Computed values

amorphous InGaZnO_x (In/Ga/Zn molar ratio 2/1/1), O atom (bonded to 1 In, 1 Ga and 2 Zn; 3.56 Å from the defect) at an O vacancy holding one H (charge -1; as H on metal; the missing O was bonded to 1 In and 2 Ga; nearest metals Ga at 1.9 Å, Ga at 2.0 Å, In at 2.3 Å, In at 3.0 Å and Zn at 3.5 Å) by HSE06 on r²SCAN geometries (remark: such values missed their lab check; a learned potential made the glass; it may ionize in a larger cell; metals trap two of the electrons, and in HSE06 such forms are almost never as stable as charge +1) → ¹⁷O quadrupolar coupling constant C_Q 2.79 MHz
diffusion of the pair of substitutional Co and a vacancy on Rh sites in bulk CsCl-type RhAl by DFT (PBEsol) (remark: not checked against measurements) → migration activation energy 3.63 eV
diffusion of the interstitial H in bulk B20 CoSi by RPBE (remark: the same calculation in r2SCAN missed its lab check) → migration activation energy 0.86 eV
organosilica glass (SiCOH) with equimolar CH3 and Si (model composition Si22C22O33H66), reaction Si-CH3 + H2S → Si-SH + CH4 of one molecule with one Si-CH3 bond, for one 1.85 Å Si–C bond selected for low product energy, attacked Si coordinated by 2 O and 2 C, leaving C by 3 H and 1 Si, at 111°, 111° and 112° to the breaking bond by r²SCAN+rVV10 (remark: not checked against measurements; the glass is a bond-switching model) → reactant complex energy with respect to the isolated molecule and the empty glass -0.25 eV
Ge(111) with a single hydrogen atom chemisorbed on each first-layer germanium atom, etch step Cl2(g) → Cl (on a further Ge) + Cl (on the site's neighbour Ge), with the surface's Ge-Ge and Ge-Ge parted, and Ge-H formed (the first reaction of Cl2 near the Ge-Ge back bond of (*Ge)3GeH), 1.25 nm² surface cell by r²SCAN+rVV10 → transition-state shift in the cell's outward dipole moment, referenced to the surface before the step -0.79 e Å, out-of-plane dipole change per cell with the reaction products still adsorbed (relative to the surface before reaction, positive outwards) -0.35 e Å
amorphous InGaZnO_x (In/Ga/Zn molar ratio 3/2/1), O atom (neighbours In at 2.02 Å (which has 4 O), In at 2.09 Å (5 O), In at 2.16 Å (5 O); 2.61 Å from the defect) at an O vacancy (charge 0; the missing O was bonded to 1 In, 1 Ga and 1 Zn; nearest metals Zn at 1.6 Å, Ga at 1.6 Å, In at 2.2 Å, Ga at 3.2 Å and Ga at 3.7 Å) by r²SCAN with a full core hole (remark: such values missed their lab check; a learned potential made the glass) → O K-edge onset energy relative to that of the same atom in the defect-free cell -0.41 eV, O K-edge absorption centroid shift relative to the same atom without the defect -0.03 eV
zinc-blende gallium arsenide (space group No. 216), (N_As–Te_As) defect complex, charge +1, atom: Ga with 1 N at 2.03 Å, 2 As at 2.48 Å and 1 Te at 2.74 Å, 2.0 Å from the defect by r2SCAN meta-GGA → ground-state Bader charge of Ga 0.87 e, shift in the QTAIM atomic charge of Ga from its value in the defect-free crystal 0.20 e
Si₁/h-BN monolayer (single adatom) by transition-state theory on r²SCAN+rVV10 (remark: this method missed its lab check on barriers) → hopping rate per path in the easiest direction at 25 °C 730000 s⁻¹, hopping rate per path in the easiest direction at 100 °C 2.1e+07 s⁻¹, hopping rate per path in the easiest direction at 250 °C 9.6e+08 s⁻¹, hopping rate per path in the easiest direction at 400 °C 8e+09 s⁻¹